DFT results

- TaNbC2 (P-6): r2SCAN D(E) averaged from about 0.4 eV below to about 0.4 eV above EF 0.465 states/eV per atom
- orthorhombic Ge2Sc (Fmmm): SG4 D(E) averaged from about 0.4 eV below to about 0.4 eV above EF 0.675 states/eV per atom
- tetragonal TiGaSb (P4/nmm): LDA D(E) averaged from about 0.4 eV below to about 0.4 eV above EF 0.795 states/eV per atom
- Hf3Rh6Zn2Ga (Immm): LDA D(E) averaged from about 0.4 eV below to about 0.4 eV above EF 0.472 states/eV per atom
- orthorhombic ordered LaPdZn0.5Hg0.5Ga2 (C222): PBEsol D(E) averaged from about 0.4 eV below to about 0.4 eV above EF 0.604 states/eV per atom, highest Γ-point phonon frequency of the simulation cell 230.4 cm-1
- tetragonal Ti3W2Al (P4/mmm): r2SCAN D(E) averaged from about 0.4 eV below to about 0.4 eV above EF 0.936 states/eV per atom, highest Γ-point phonon frequency of the simulation cell 342.4 cm-1
- monoclinic Pd2PtSn4 (C2/m): r2SCAN D(E) averaged from about 0.4 eV below to about 0.4 eV above EF 0.337 states/eV per atom, highest Γ-point phonon frequency of the simulation cell 193.5 cm-1, ΔH_mix relative to Pd3Sn4 (C2/m) and Pt3Sn4 (C2/m) -25.14 meV/atom
- monoclinic CuNiAgIn2 (Cm): SCAN+rVV10 D(E) averaged from about 0.4 eV below to about 0.4 eV above EF 0.411 states/eV per atom
- tetragonal Y6Pd2LiZn3 (I4mm): PBEsol D(E) averaged from about 0.4 eV below to about 0.4 eV above EF 0.747 states/eV per atom, polycrystalline shear modulus in the Voigt-Reuss-Hill approximation 34.96 GPa, polycrystalline Young's modulus (Hill) 89.62 GPa, elastic constant C11 125.0 GPa, elastic constant C12 37.09 GPa, elastic constant C13 48.54 GPa
- LaZnSi (P-6m2): PBEsol D(E) averaged from about 0.4 eV below to about 0.4 eV above EF 0.671 states/eV per atom
- orthorhombic Ta2NbSnS8 (Pmm2), lattice fixed to that of Ta2NbVS8: LDA D(E) averaged from about 0.4 eV below to about 0.4 eV above EF 0.523 states/eV per atom
- tetragonal CaY2Pt2Au (I4mm): r2SCAN D(E) averaged from about 0.4 eV below to about 0.4 eV above EF 0.530 states/eV per atom
- orthorhombic Mn3Co4Ru2Bi3 (Imm2): HSE06 D(E) averaged from about 0.4 eV below to about 0.4 eV above EF 0.410 states/eV per atom, spin polarization near the Fermi level 3.92 %, maximum spin magnetic moment on a single atom 4.168 Bohr magnetons, ΔH_mix relative to MnRu2Bi (Fm-3m) and MnCo2Bi (Fm-3m) -12.85 meV/atom
- orthorhombic Fe2BiSbO8 (Immm), uniaxially strained by +1.6% along [100]: LDA D(E) averaged from about 0.4 eV below to about 0.4 eV above EF 0.427 states/eV per atom, maximum spin magnetic moment on a single atom 3.654 Bohr magnetons
- Nb2CrCN2 (Pm): HISS D(E) averaged from about 0.4 eV below to about 0.4 eV above EF 0.199 states/eV per atom
- tetragonal V2MnRu3 (P4/mmm): WC (remark: not the ground state) D(E) averaged from about 0.4 eV below to about 0.4 eV above EF 0.957 states/eV per atom, spin polarization near the Fermi level 23.10 %, maximum spin magnetic moment on a single atom 3.366 Bohr magnetons
- orthorhombic V3Mo2 (Fmmm): PBEsol D(E) averaged from about 0.4 eV below to about 0.4 eV above EF 1.031 states/eV per atom, highest Γ-point phonon frequency of the simulation cell 295.4 cm-1
- tetragonal ordered V2Si0.25Ge0.75 (P422), lattice fixed to that of Mo8SiGe3: HSE06 D(E) averaged from about 0.4 eV below to about 0.4 eV above EF 0.559 states/eV per atom
- Co2Al3RuCu2 (I4mm): r2SCAN D(E) averaged from about 0.4 eV below to about 0.4 eV above EF 0.527 states/eV per atom, spin polarization near the Fermi level -32.80 %, highest Γ-point phonon frequency of the simulation cell 356.6 cm-1, maximum spin magnetic moment on a single atom 1.476 Bohr magnetons
- monoclinic ordered HfS1.25Te0.75 (Pm), uniaxially strained by +1.6% along [100]: SCAN D(E) averaged from about 0.4 eV below to about 0.4 eV above EF 0.133 states/eV per atom
- monoclinic Mn2BiSe (C2/m): PBEsol D(E) averaged from about 0.4 eV below to about 0.4 eV above EF 0.623 states/eV per atom, spin polarization near the Fermi level -26.20 %, highest Γ-point phonon frequency of the simulation cell 195.4 cm-1, maximum spin magnetic moment on a single atom 3.833 Bohr magnetons
- monoclinic ordered Ta0.5Nb0.5V5 (C2/m): r2SCAN D(E) averaged from about 0.4 eV below to about 0.4 eV above EF 1.524 states/eV per atom, highest Γ-point phonon frequency of the simulation cell 264.6 cm-1, ΔH_mix relative to NbV5 (P-3m1) and TaV5 (P-3m1) -0.742 meV/atom
- tetragonal ordered MnFe2Al1.5In1.5 (I4/mmm): PBEsol (remark: doubtful: it relaxed to a cell whose proportions differ from the given one's by over 8%) D(E) averaged from about 0.4 eV below to about 0.4 eV above EF 1.033 states/eV per atom, spin polarization near the Fermi level -59.20 %, maximum spin magnetic moment on a single atom 2.574 Bohr magnetons
- monoclinic Sc6Sn2SiTe3 (C2/m), at 1.5 gigapascals: HSEsol+SOC D(E) averaged from about 0.4 eV below to about 0.4 eV above EF 0.177 states/eV per atom
- tetragonal ordered Ta1.25Nb0.75Pt (I4mm): r2SCAN+SOC D(E) averaged from about 0.4 eV below to about 0.4 eV above EF 0.746 states/eV per atom, ΔH_mix relative to Nb2Pt (P4/nmm) and Ta2Pt (P4/nmm) -14.99 meV/atom
- triclinic HfNb3AuIn (P1): r2SCAN+SOC D(E) averaged from about 0.4 eV below to about 0.4 eV above EF 0.736 states/eV per atom
- monoclinic Sc2SiSe (C2/m): PBEsol D(E) averaged from about 0.4 eV below to about 0.4 eV above EF 0.311 states/eV per atom, highest Γ-point phonon frequency of the simulation cell 357.3 cm-1
- orthorhombic Sr2IrPtC2 (Pmmm): r2SCAN+SOC D(E) averaged from about 0.4 eV below to about 0.4 eV above EF 0.381 states/eV per atom
- tetragonal Ca8Pd3Au (P422): PBEsol D(E) averaged from about 0.4 eV below to about 0.4 eV above EF 0.651 states/eV per atom, polycrystalline shear modulus in the Voigt-Reuss-Hill approximation 15.52 GPa, polycrystalline Young's modulus (Hill) 41.23 GPa, elastic constant C11 69.61 GPa, elastic constant C12 29.98 GPa, elastic constant C13 30.17 GPa
- tetragonal CsRbPdCuCl6 (I-4m2): r2SCAN+rVV10 D(E) averaged from about 0.4 eV below to about 0.4 eV above EF 0.227 states/eV per atom
- monoclinic MgYTeSe (Cm): r2SCAN+SOC D(E) averaged from about 0.4 eV below to about 0.4 eV above EF 0.469 states/eV per atom
- orthorhombic BaTiRhP2 (F222): LDA D(E) averaged from about 0.4 eV below to about 0.4 eV above EF 0.489 states/eV per atom